First-principles data

Calculations on the CHCHCCHCH* + O* → CHCHCCHC* + OH* step on the (100) surface of Ir with RPBE//rev-vdW-DF2 (remark: not checked against measurements) yield a reaction energy E_rxn, non-interacting separate adsorbates of 0.42 eV.
With rev-vdW-DF2, we obtain for the reaction OH* → H* + O* on Al/Cu-terminated θ-CuAl2(101) (remark: not checked against measurements) a reaction energy E_rxn, non-interacting separate adsorbates of -0.72 eV.
With rev-vdW-DF2, we obtain for the reaction Ru(dmbd)(CO)2* → Ru(dmbd)(CO)* + CO* on Al/Ru-terminated RuAl(110) (dmbd: 2,3-dimethylbutadiene) (remark: this method puts whole depositions too far uphill) a reaction energy E_rxn, non-interacting separate adsorbates of -0.31 eV.
Calculations on the reaction SiHCl3* → SiHCl2* + Cl* on Si-terminated NiSi2(111) precovered with 1.7 PF3 per nm² (1.15 nm² cell) with optB88-vdW//rev-vdW-DF2 (remark: not checked against measurements; an adsorbed state may be short-lived) yield a reaction energy E_rxn, non-interacting separate adsorbates of -1.09 eV.
With rev-vdW-DF2 on r²SCAN+rVV10 geometries, we obtain for the reaction Si-CH3 + CH3OH → Si-OCH3 + CH4 of one molecule with one Si-CH3 bond in methylated silica glass (SiCOH) with equal numbers of methyl groups and Si atoms (simulation cell Si22C22O33H66) (one bond selected for low E_product, r = 1.85 Å, θ(Si–C–X) = 111°/111°/112°, nearest neighbors of attacked Si: 3 O and 1 C, of leaving C: 3 H and 1 Si) (remark: the same calculation in r2SCAN+rVV10 missed its lab check on reaction energies; the glass is a bond-switching model) a net reaction energy (zero at infinitely separated molecule and glass, byproduct evolved as free gas, exothermic negative) of -1.30 eV.
With r²SCAN on r²SCAN+rVV10 geometries, we obtain for the reaction Si-O + HF → Si-F + H-O of one molecule with one Si-O bond in La2Si2O7 with an amorphous structure (at one typical 1.6 Å bond of the attacked SiO4 unit, leaving O shared by 1 Si and 2 La, its other bonds at 124° and 134° to this one) (remark: the same calculation in r2SCAN+rVV10 missed its lab check on reaction energies; a learned potential made the glass; other bonds change too; the search is unsure in glasses with a metal; the molecule splits at another bond first) an energy of the product minus that of the free molecule plus the empty glass of -0.28 eV.
With HSE06-D3(BJ)//r²SCAN+rVV10, we obtain for the etch step (*Ge)GeF3 + F(g) → *Ge• + GeF4(g) (F• breaking the last Ge-Ge back bond; once the site has reacted with 2 HF) on Ge(100)-(2×1), with one H on each dimer atom (1.28 nm² cell) (remark: not checked against measurements; its electronic state is in doubt) a reaction energy before product desorption, relative to the separated reactants of -2.79 eV and an E_des(product) of 0.38 eV.
With rev-vdW-DF2, we obtain for the reaction CH3I* → CH3* + I* on Si/Ti-terminated C54-TiSi2(131) (axes a < b < c) (remark: not checked against measurements) a reaction energy E_rxn, non-interacting separate adsorbates of -1.51 eV.
With HSE06-D3(BJ)//r²SCAN+rVV10, we obtain for the reaction O-H* + Ti(OEt)4 → O-Ti(OEt)3* + EtOH (first ligand exchange) on hydroxylated anatase TiO2(001), OH_t density = 4.7 nm⁻² (t = terminal) (1.28 nm² slab cell) (remark: not checked against measurements; the path is probably at a poor site) a reaction energy ΔE, separated reactants → adsorbed products (before desorption) of -1.66 eV.
Calculations on the reaction Zr(N(CH3)2)* → Zr(CH3NCH2)* + H* on Al-terminated D023-ZrAl3(110) with rev-vdW-DF2 (remark: this method puts whole depositions too far uphill) yield a reaction energy E_rxn, non-interacting separate adsorbates of 0.22 eV.
With r²SCAN+rVV10//rev-vdW-DF2, we obtain for the reaction Ru(dmbd)(CO)3* → Ru(CH3C(CH)C(CH2)CH3)(CO)3* + H* on Ru(10-15) (dmbd: 2,3-dimethylbutadiene) (remark: this method puts whole depositions too far uphill) a reaction energy E_rxn, non-interacting separate adsorbates of -0.71 eV.
Calculations on the reaction HCOOH* → CHOH* + O* on Rh(111) precovered with 1.3 (Cp) per nm² (1.57 nm² cell) with optB88-vdW//rev-vdW-DF2 (remark: not checked against measurements) yield a reaction energy E_rxn, non-interacting separate adsorbates of 0.17 eV.